Calculated properties

| Compound | Case | Functional | Remark | Surface stress f along the 5.04 Å cell axis (f > 0 for tension) [N/m] | τ<sub>⊥</sub> (surface stress normal to the 5.04 Å cell edge, tension positive) [N/m] | Magnitude of the surface shear stress along the 5.04 Å cell edge [N/m] |
|---|---|---|---|---|---|---|
| a free-standing (001) film of 6 cation layers cut from tetragonal (P42/nmc) HfO2 | indexed on a 3.6 × 3.6 × 5.2 Å cell, with 2 NH3 taken up on each face per 25 Å² cell | r2SCAN+rVV10 | not checked against measurements; it may have no barrier to the lower form; only metastable | -0.66 | -0.65 | 4.52 |
| a free-standing (101) film of 8 cation layers cut from polar orthorhombic (Pca21) Hf0.5Zr0.5O2 | polar axis c, Hf and Zr in alternate planes, with 1 × (Cl⁻ added on the positive face and H⁺ added on the negative face) per 37 Å² cell | r2SCAN+rVV10 | not checked against measurements | 0.55 | 3.43 | 1.08 |